DFT results

* MoTaN<sub>2</sub>(100) (Imm2), t<sub>film</sub> = 4.3 Å: MACE-MPA-0 (machine-learned potential) specific surface energy 2.30 J/m2
* 1T-platinum diselenide, point defect V<sub>Se</sub><sup>0</sup>, in-plane strain: -2% biaxial, plane: (0001), cell size: 27 atoms, μ_Se at the Se-rich limit: SevenNet-0 (machine-learned potential) (remark: doubtful: it includes the strain energy of another functional's geometry) formation enthalpy 0.39 eV
* dihafnium silicide (I4/mcm): SevenNet-0 (machine-learned potential) formation enthalpy -0.74 eV atom⁻¹ [experiment: formation enthalpy = -188.3 kJ/mol]
* MoWTe<sub>4</sub> (Pmma): rev-vdW-DF2 mean atomic volume 25.4 Å³ per atom